Simulation summary

Formula, Space group, System, Method, Si–Pb nearest-neighbour bond length for charge -2 [Å], Displacement of Si from the lattice site in charge state -2 [Å]
galena (PbS), Fm-3m, Si_S, DD-RSH-CAM, 2.84, 0.00